When Ca solute in NV2 (P-31m, trigonal) (rich limits from the elemental reference phases or the onset of spontaneous vacancy formation, neglecting secondary compound phases) is calculated with RPBE on r²SCAN geometries (remark: the same calculation in r2SCAN missed its lab check), the activation energy for V-vacancy-mediated diffusion at equilibrium under V-rich conditions, referenced to the most stable site is 4.56 eV and the equilibrium activation energy Q for diffusion via V vacancies in the N-rich limit, measured from its lowest-energy site is 3.29 eV.

When Mg solute in NV (P-6m2, hexagonal) (rich limits from the elemental reference phases or the onset of spontaneous vacancy formation, neglecting secondary compound phases) is calculated with RPBE on r²SCAN geometries (remark: the same calculation in r2SCAN missed its lab check; a structure wasn't relaxed in its final electronic state; this route is in doubt), the activation energy for V-vacancy-mediated diffusion at equilibrium under V-rich conditions, referenced to the most stable site is 5.91 eV and the equilibrium activation energy Q for diffusion via V vacancies in the N-rich limit, measured from its lowest-energy site is 3.96 eV.